Simulation summary

Q: What does rev-vdW-DF2//r²SCAN+rVV10 give for SiH2(NMe2)2 adsorbed on β-Si3N4(0001) with 6.0 NH2 and 6.0 NH per nm² (coverage 0.67 per nm², intact) (remark: not checked against measurements)?
A: The adsorption energy E_ads (negative = exothermic) is -0.46 eV.

Task: estimate the r²SCAN+rVV10 result for TiCl4 adsorbed on chlorinated α-Al2O3(0001), with 5.1 terminal Cl and 5.1 bridging OH per nm² (coverage 0.73 per nm², intact) (remark: not checked against measurements).
Answer: adsorption energy E_ads (negative = exothermic) -0.26 eV

Q: What does r²SCAN+rVV10//rev-vdW-DF2 give for adsorbed MoO2Cl2 on tetragonal MoSi2(112) (Si termination, 7.3 O/nm² preadsorbed) (1.24 nm² cell) (remark: the same calculation in rev-vdW-DF2 missed its lab check on clean surfaces; the surface itself rearranges; an adsorbed state may be short-lived; it may split as it lands; the layer has a lower arrangement that the search missed; may include a further rebuilding of the surface)?
A: The E_ads (negative if bound) is -4.03 eV.

Task: estimate the r²SCAN+rVV10 result for Mg(EtCp)2 adsorbed on bare Cu(111) (coverage 0.67 per nm², intact) (remark: this method missed its lab check; at best metastable, as a reacted form is lower in r2SCAN+rVV10).
Answer: adsorption energy E_ads (negative = exothermic) -1.24 eV

Task: estimate the RPBE-D3//r²SCAN+rVV10 result for SiMe4 adsorbed on hydroxylated monoclinic ZrO2(-111), with 4.5 bridging OH per nm² (coverage 0.75 per nm², intact) (remark: not checked against measurements).
Answer: adsorption energy E_ads (negative = exothermic) -0.62 eV

Task: estimate the HSE06-D3//r²SCAN+rVV10 result for SiH3(NMe2) adsorbed on Si(111), with one Cl on each top Si atom (coverage 0.87 per nm², intact) (remark: not checked against measurements).
Answer: adsorption energy E_ads (negative = exothermic) -0.38 eV

Task: estimate the optB88-vdW//rev-vdW-DF2 result for cyclic surface species [CH2CH2CH2CHCH] on the Si termination of TaSi2(10-12) (remark: the same calculation in rev-vdW-DF2 missed its lab check).
Answer: E_ads (negative if bound) -1.02 eV and formation energy (reference species: CH4(g), H2(g)) 3.78 eV

Q: What does rev-vdW-DF2 give for SiMe3Cl adsorbed on bare NiSi(010), in the setting Pnma, whose b is the shortest axis (coverage 0.89 per nm², intact) (remark: not checked against measurements; may include a relaxation of the slab itself; the thin slab distorts; the surface is metastable, as it has a lower form; at best metastable, as a reacted form is lower in r2SCAN+rVV10)?
A: The adsorption energy E_ads (negative = exothermic) is -0.56 eV.